Formula & Case & Theory & Remark & ⁴⁷Ti anisotropic hyperfine coupling b (A∥ = a + 2b) [MHz] \\
\hline
baddeleyite-type hafnium oxide & vacancy-Ti pair (Va$_{O}$–Ti$_{Hf}$), charge -2, spin 1, on the O site with 4 Hf at a mean 2.20 Å, about C1 symmetry, nucleus: Ti with 6 O at 2.13 to 2.29 Å, part of the defect and with the most spin & HSE & transition-metal guests' couplings missed their lab check; the orbital term is left out, and may be large & 3.22 \\